DFT results

Si: the Si(001) surface with 1 Ge, 4 O and 1 H added, and 1 Si removed, structure 9bde16 | PBEsol | E_rel (start = 0) -1.15 eV